First-principles data

Q: What does r2SCAN+rVV10 give for the reaction Hf* + F* + Ga(NMe2)3(g) → Hf(NMe2)* + GaF(NMe2)2(g) at a top Hf atom (originally bonded to already come out onto the surface, 6.3 Å from its site, and has 6 F) on surface-fluorinated monoclinic HfO₂(1̄11) (F coverage: 18.3 atoms/nm²) (on a reconstructed surface, cell area 1.31 nm²) (remark: not checked against measurements; the surface has many rebuilt forms, and lower ones may exist; the surface is metastable, as it has a lower form)?
A: The energy change on ligand uptake is 0.21 eV.